Calculated properties

According to DFT-PBEsol, a (100)-oriented film of Ni3Ge (around 9 angstroms thick, outermost nickel swapped out for ruthenium) has a DOS near E_F (about ±0.2 eV) of 1.190 states/eV per atom.